Calculated properties

We ran HSE06-D3(BJ)//r²SCAN+rVV10 on the reaction O-H* + Ru(EtCp)2 → O-Ru(EtCp)* + EtCpH (Ru(EtCp)2 = bis(ethylcyclopentadienyl)ruthenium) on hydroxylated monoclinic HfO2(-111), with 2.3 terminal OH and 2.3 bridging OH per nm² (1.31 nm² cell) (remark: r2SCAN+rVV10 missed its lab check on barriers) and found that its activation barrier (from the adsorbed state) is 2.26 eV and its transition-state energy (relative to the separated reactants) is 0.97 eV.
We ran optB88-vdW//r²SCAN+rVV10 on Mo(CO)6 adsorbed on a full inhibitor layer of acetic acid (bound by AcOH → C2H3O2* + ½ H2; 5.6 per nm²) on pristine TiN(100) (slab cell with a surface area of 1.78 nm²) (remark: not checked against measurements) and found that its molecular adsorption energy (negative if bound) is -0.62 eV.
When the reaction O-H* + Ru(tmm)(CO)3 → O-Ru(CO)3(tmm·H)* (Ru(tmm)(CO)3 = tricarbonyl(trimethylenemethane)ruthenium) at a full inhibitor layer of phenol (bound by phenol + OH* → C6H5O* + H2O; 4.1 per nm²), less one molecule per cell, on a-SiO₂ with an OH site density of 4.1 sites/nm² (1.45 nm² slab cell, gas phase at 10 Pa) is calculated with transition-state theory on ωB97M-V//r²SCAN+rVV10 (remark: not checked against measurements; from a constrained structure, not a true saddle; one patch of a glass that a learned potential made; the product can fall back, so it assumes a further step that takes 1 s; the slab has a lower form; with estimated vibrations), the log10 of the net rate per site in s⁻¹, ignoring competing reactions (150 °C) is -26.5, the log10 of the net rate per site in s⁻¹, ignoring competing reactions (250 °C) is -24.2 and the log10 of the net rate per site in s⁻¹, ignoring competing reactions (350 °C) is -22.6.